## reaction Hf(NH3)Cp2Cl2* → HfCp2Cl2* + NH3* on Hf/N-terminated HfN(100)
r2SCAN+rVV10//rev-vdW-DF2 results
remark: this method puts whole depositions too far uphill
reaction energy (each species adsorbed separately): -0.90 eV

## the reaction CuI* + H* → Cu* + HI* on Al/Cu-terminated θ-CuAl2(101)
optB88-vdW//rev-vdW-DF2 results
remark: this method puts whole depositions too far uphill
reaction energy (each species adsorbed separately): 1.56 eV

## Cl-covered Si0.5Ge0.5(100) surface (2×1, 1 Cl on each dimer atom), etch step (*Si)SiCl3 → *SiCl + SiCl2(g) (SiCl2 leaving; once the site has reacted with 2 Cl2), at the Si initially bonded to Cl at 2.05, 2.05 and 2.06 Å and to Si at 2.46 Å, breaking its 2.06 Å and 2.46 Å bonds, 1.22 nm² cell
rev-vdW-DF2//r2SCAN+rVV10 results
remark: not checked against measurements; includes the strain of a crowded layer; may include the relief of strain in an etched pit; one random arrangement of the alloy
reaction energy (to the adsorbed products, before desorption): 0.54 eV

## vitreous In2O3, reaction In-O + H2S → In-SH + H-O of one molecule with one In-O bond, on average for 3 bonds taken as representative
r2SCAN+rVV10 results
remark: this method missed its lab check on reaction energies; a learned potential made the glass; the search is unsure in glasses with a metal; many such bonds gave no path; at some sites the attacked bond doesn't fully break; at some sites it includes a lasting rearrangement of the glass
reaction energy (from the free gas and the empty glass, negative if favourable): 2.24 eV

## SiHI2* → SiI2* + H* on Si-terminated Mo3Si(110) with 11.8 Si/nm² preadsorbed, slab cell with a surface area of 1.35 nm²
rev-vdW-DF2 results
remark: not checked against measurements; the surface itself rearranges; an adsorbed state may be short-lived
reaction energy (each species adsorbed separately): -0.28 eV

## otherwise clean AlAs(110), reaction C2H5* + H* → C2H6(g) (recombinative desorption) at two top atoms that face each other across a trough (Al-C2H5 and As-H), 1.36 nm² cell
RPBE//r2SCAN+rVV10 results
remark: not checked against measurements
reaction energy (to the separated products): -0.99 eV
reaction energy (to the adsorbed products, before desorption): -0.78 eV
desorption energy of the gaseous product: -0.20 eV

## vitreous Ta3N5, reaction Ta-N + H2 → Ta-H + H-N of one molecule with one Ta-N bond, single reaction site chosen for low ETS and low E_product, 2.2 Å bond, first shell of attacked Ta: 6 N, of leaving N: 3 Ta, θ at N = 94° and 172° relative to the bond
PBE0-D3(BJ) on r2SCAN+rVV10 geometries results
remark: the same calculation in r2SCAN+rVV10 missed its lab check on reaction energies; a learned potential made the glass; other bonds change too; the search is unsure in glasses with a metal; the attacked bond doesn't fully break
reaction energy (from the free gas and the empty glass, negative if favourable): -0.61 eV

## BH2Cl* dissociation to BH2* + Cl* at the (100) surface of rhodium
rev-vdW-DF2 results
remark: not checked against measurements
reaction energy (each species adsorbed separately): -1.20 eV